formula, symmetry, case, method, remark, result
Cd2GaNa, "F-43m, No. 216", -, r2SCAN+D4, doubtful, D(E) averaged from about 0.4 eV below to about 0.4 eV above E_F 0.299 states/eV per atom
PtSe2Te2Ti, "Pm, No. 6", "selenium-site sulfur (next to 1 Pt and 2 Ti), 1 out of 8", rev-vdW-DF2, -, D(E) averaged from about 0.4 eV below to about 0.4 eV above E_F 0.339 states/eV per atom
Mo3N4Ti, "P-6m2, No. 187", -, DFT (LDA), -, D(E) averaged from about 0.4 eV below to about 0.4 eV above E_F 0.428 states/eV per atom
LaPd2AsP, I4mm, -, LAK, -, D(E) averaged from about 0.4 eV below to about 0.4 eV above E_F 0.296 states/eV per atom
ordered Hf0.5Zr0.5N, "Pmma, No. 51", -, DFT-PBE, -, D(E) averaged from about 0.4 eV below to about 0.4 eV above E_F 0.260 states/eV per atom; shear modulus (VRH average) 152.7 GPa; polycrystalline Young's modulus (Hill) 381.9 GPa; Poisson's ratio (Voigt–Reuss–Hill average) 0.251
CMoW, "I-4m2, No. 119", -, DFT-r2SCAN, -, D(E) averaged from about 0.4 eV below to about 0.4 eV above E_F 0.387 states/eV per atom
Ge2LaRu3, "P6/mmm, No. 191", -, DFT (LDA), -, D(E) averaged from about 0.4 eV below to about 0.4 eV above E_F 0.889 states/eV per atom
CGeSi2, "P3m1, No. 156", "carbon-site boron (site 2 of 2), x_B = 12.5%", DFT-PBEsol, doubtful, D(E) averaged from about 0.4 eV below to about 0.4 eV above E_F 0.143 states/eV per atom
Au, "Fm-3m, No. 225", "neutral hydrogen interstitial, simulation box of 27 atoms", PW91, doubtful, D(E) averaged from about 0.4 eV below to about 0.4 eV above E_F 0.277 states/eV per atom
NiPdSi, "Amm2, No. 38", -, DFT-PBEsol, -, D(E) averaged from about 0.4 eV below to about 0.4 eV above E_F 0.268 states/eV per atom
LaPt2Zn, "P63/mmc, No. 194", -, DFT-PBEsol, -, D(E) averaged from about 0.4 eV below to about 0.4 eV above E_F 0.457 states/eV per atom
Ta2NbN3, P-62c, "neutral O interstitial, 36-atom cell", DFT-PBEsol, -, D(E) averaged from about 0.4 eV below to about 0.4 eV above E_F 0.108 states/eV per atom
VTa3Si4, Pmm2, -, PW91, -, D(E) averaged from about 0.4 eV below to about 0.4 eV above E_F 0.436 states/eV per atom
ordered Hf0.5Ti1.5N, "Pmn21, No. 31", -, SCAN, -, D(E) averaged from about 0.4 eV below to about 0.4 eV above E_F 0.475 states/eV per atom
Al5Mg2, "I4/mmm, No. 139", -, DFT-PBEsol, -, D(E) averaged from about 0.4 eV below to about 0.4 eV above E_F 0.376 states/eV per atom
ordered Zr0.8Ti0.2C, "C2/m, No. 12", -, DFT-PBEsol, doubtful, D(E) averaged from about 0.4 eV below to about 0.4 eV above E_F 0.150 states/eV per atom